Simulation summary

Calculations on calcium borohydride (Ca(BH4)2) in Cm with HSE06 yield a computed minimum vertical gap between the valence and conduction bands of 6.67 eV.
Calculations on LiAgF4 in I4/mcm with r2SCAN yield an atomic volume of 11.7 Å^3/atom.